At the DD-r2SCANH level, Si2Sb2Te3Se3 (P1) shows a theoretical band-gap energy of 1.12 eV.
At the HSE06+D3(BJ) level, ThOHI (R$\bar{3}$m) shows a theoretical band-gap energy of 3.80 eV.